Computed values

At the r2SCAN+U level, EuFe2(SeO3)4 (#10) shows a formation enthalpy of -1.45 eV/atom.
According to r²SCAN, Fe3Co3Ge2 (Pmmm) has a formation enthalpy of -0.10 eV/atom.
According to r2SCAN+U, SrCu(SO4)2 (#2) has a formation enthalpy of -1.89 eV/atom.
At the r²SCAN level, SrZnF6 (P-1) shows a formation enthalpy of -2.48 eV/atom.
At the r²SCAN level, CuAg4Au4 (I4/mmm) shows a formation enthalpy of -0.04 eV/atom.
At the r²SCAN level, Hf3Cu2Al4 (C2/m) shows a formation enthalpy of -0.42 eV/atom.
At the r²SCAN level, KCd2AcF8 (#119) shows a formation enthalpy of -3.21 eV/atom.
At the r²SCAN level, SrLaAgZn (#216) shows a formation enthalpy of -0.24 eV/atom.